MgCaZnO3 (space group No. 156) / MACE-MPA-0 (machine-learned potential) (remark: without LO-TO splitting) / top optical phonon 547 cm-1
VW (space group No. 65) / PBE / energy of formation -0.1 eV/atom
A15 V3Pb / LDA (VWN) / density of states within about 0.2 eV of the Fermi level 1.401 states/eV per atom
Ca3P2As4I4 (space group No. 156) / PET-OMAD-S (machine-learned potential) (remark: doubtful: it relaxed to a cell whose proportions differ from the given one's by over 8%) / lowest optical phonon at the zone centre (negative if imaginary) -77.87 cm⁻¹
SrPbTi2O6 (space group Fm-3m), +0.75% uniaxial strain along [111] / PBE / calculated smallest direct gap 1.863 eV
FeNbSe4 (space group Cm), +1% biaxial strain in the (100) plane, other dimensions held / PBE+D3(BJ) / mean distance to the nearest neighbour 2.445 Å / shortest distance from Fe to its first shell of neighbours 2.415 Å / longest distance from Fe to its first shell of neighbours 2.436 Å
MnNbAs2 (space group No. 164), +1% (0001) biaxial strain / PBE (remark: doubtful: it relaxed to a cell whose proportions differ from the given one's by over 8%) / density of states within about 0.2 eV of the Fermi level 0.547 states/eV per atom / mean Fermi velocity 3.436 10⁵ m/s / spin polarisation near the Fermi level -33.79 % / largest spin moment on one atom 3.612 μB / energy relative to the unstrained cell 1.159 meV/atom / mean in-plane stress, positive in tension 1.247 GPa
RuPtGa2 (space group No. 123) / PET-OMat-S (machine-learned potential) (remark: without LO-TO splitting) / top optical phonon 234 cm-1
SrPbNb2O6 (space group No. 121) / r2SCAN / calculated band gap 0.0 eV
hcp Cd (space group P63/mmc) / WC / density of states within about 0.2 eV of the Fermi level 0.270 states/eV per atom
ScAlBN3 (space group No. 156), constrained to the GaAlBN3 lattice / r2SCAN (remark: without LO-TO splitting) / top optical phonon 1150 cm-1
MoSn2 (space group No. 180) / r2SCAN / calculated band gap 0.3 eV
GeSi3C3Sn (space group No. 5), +1.5% (001) biaxial strain / optB88-vdW (remark: doubtful) / mean electron mass 0.25 m_e
Fe7Co4Ni3 (space group Pm), +1.5% shear strain between [001] and [010] / PBEsol / density of states within about 0.4 eV of the Fermi level 1.127 states/eV per atom / spin polarisation near the Fermi level -28.05 % / largest spin moment on one atom 2.529 μB / energy relative to the unstrained cell 0.987 meV/atom / shear stress 1.954 GPa
Sr2HfPbO6 (space group No. 123) / WC (remark: doubtful) / hole mass (harmonic mean over directions) 1.034 m_e
tetragonal PTO, -1.2% (100) biaxial strain / GW (G0W0 from PBE) (remark: doubtful: the step to a band edge, which was taken from another method's bands, may not hold here) / calculated band gap 3.5 eV
ordered RuNiGe0.75Si1.25 (space group No. 6) / MACE-MPA-0 (machine-learned potential) (remark: without LO-TO splitting) / top optical phonon 368 cm-1
BaCdAsF (space group No. 129), constrained to the BaCdPF lattice / PBEsol / mean distance to the nearest neighbour 2.672 Å / mean distance from the As site to its 4 nearest neighbours 2.743 Å
LaSc2YO6 (space group No. 155) / PBEsol / calculated smallest direct gap 3.866 eV
MgCdW2O6 (space group Pmn21), -1.2% biaxial strain in the (010) plane / PBEsol / energy relative to the unstrained cell 2.877 meV/atom / mean in-plane stress, positive in tension -3.340 GPa
RuCo2NiSi8 (space group P4/mmm) / LDA / density of states within about 0.4 eV of the Fermi level 0.359 states/eV per atom
In3ScAl2N6 (space group No. 157) / PET-MAD-S 1.6 (machine-learned potential) / shear modulus (Hill average) 71.59 GPa / Young's modulus (Hill average) 187.3 GPa / elastic constant C11 264.3 GPa / elastic constant C12 123.2 GPa / elastic constant C13 102.9 GPa / elastic constant C33 276.9 GPa
In5GaNAs5 (space group No. 156) / GFN1-xTB (tight binding) (remark: without LO-TO splitting) / top optical phonon 437 cm-1
ordered PdSi0.25Ge0.75 (space group No. 6) / PBE / density of states within about 0.2 eV of the Fermi level 0.289 states/eV per atom